First-principles data

crystal  system  method  remark  C_Q(¹⁷O) [MHz]
low-density non-crystalline InGaZnO4 (mass density 5.53 g/cm³)  O atom (bonded to 1 In, 1 Ga and 2 Zn; 3.31 Å from the defect) at interstitial H (charge -1; as a hydroxyl; nearest metals Ga at 2.6 Å, Ga at 2.7 Å, Zn at 2.8 Å, In at 2.9 Å and In at 3.0 Å)  HSE06 on r²SCAN geometries  such values missed their lab check; a learned potential made the glass; metals trap two of the electrons, and in HSE06 such forms are almost never as stable as charge +1; includes a lasting rearrangement of the glass  -3.42